Computed values

crystal  symmetry  theory  intrinsic Seebeck coefficient along the direction of highest electrical conductivity at 300 K [uV/K]  intrinsic Seebeck coefficient along the direction of highest electrical conductivity at 600 K [uV/K]  intrinsic Seebeck coefficient along the direction of highest electrical conductivity at 900 K [uV/K]  zero-doping Seebeck coefficient at 300 K in the second most conductive principal direction [uV/K]  zero-doping Seebeck coefficient at 600 K in the second most conductive principal direction [uV/K]  zero-doping Seebeck coefficient at 900 K in the second most conductive principal direction [uV/K]
AuAsO3  C2/m, no. 12  HSE06+SOC  -242  -152  -127  -132  -77  -56